| formula | case | method | remark | shortest Ni–Al bond [Å] | longest Ni–Al bond [Å] | lower end of the Ni–Ni bond-length range [Å] | maximum Ni–Ni bond length [Å] | interatomic distance of the Ni-O bond (substrate to adsorbate) [Å] |
|---|---|---|---|---|---|---|---|---|
| bare NiAl(110) | surface Ni atom (bonded to 6 Al and 4 Ni, and to O of the adsorbate; 0.2 Å below the adsorbate-free surface's top heavy atom) beside reacted O3 (split into 3 × O (on Al and Ni)), coverage 1.08 per nm² | r²SCAN+rVV10 | other products may be lower | 2.36 | 2.76 | 2.62 | 2.97 | 1.94 |